## zircon-type HfSiO₄, F–Y defect pair (F_O–Y_Hf), charge 0, Cs symmetry
DFT-r2SCAN results
bond length F-Si (at the defect): 1.653 Å
net spin moment: 0 μB

## 4H-SiC, defect pair of F at the C position and vanadium at the Si position, 4H polytype, charge -1, Cs symmetry
HSE06 at r2SCAN's lattice results
bond length F-Si (at the defect): 1.613 Å

## zinc-blende SiGe (F-43m), Sn on Ge's site next to interstitial F, an ordered alloy, charge -1, C3v symmetry
DFT-r2SCAN results
remark: may depend on the cell's size and k-points
bond length F-Si (at the defect): 1.805 Å
net spin moment: 0 μB